Formula & System & Theory & Isotropic ¹H hyperfine coupling a [MHz] & Axial ¹H hyperfine coupling b (A∥ = a + 2b) [MHz] & Net spin on the atom (in its Voronoi cell) [electrons] \\
\hline
baddeleyite (O$_2$Zr) & Cl at the O position complexed with an interstitial H atom, charge -1, spin 1/2, on the O site with 3 Zr at a mean 2.09 Å, about C1 symmetry, nucleus: H with 2 Zr at 1.94 to 2.11 Å and 1 O at 2.20 Å, part of the defect, 3.52 Å from the atom with the most spin & r2SCAN on HSE06 geometries & 0.20 & 1.12 & 0.008 \\